{"compound": "hydroxylated α-cristobalite SiO2(101) (single silanols, 4.9 OH/nm²)", "system": "band of the Si-O stretch of O bonded to Mo and Si (mixed with the Mo-O stretch of O bonded to Mo and Si; rock of CH3 bonded to C; one mode per cell) at the reacting site after the step O-MoCl4* + AlEt3 → O-MoEtCl3* + AlEt2Cl (earlier: MoCl5 binds at O-H and loses Cl as HCl), 1.6 nm² cell", "method": "r²SCAN+rVV10", "remark": "the product may have lower forms", "⟨d⟩ of the stretching bonds [Å]": 1.662, "Cartesian spring constant between the bonded atoms along the internuclear axis [eV/Å²]": 16.3, "fraction of the band's vibrational character from the assigned motion [%]": 28}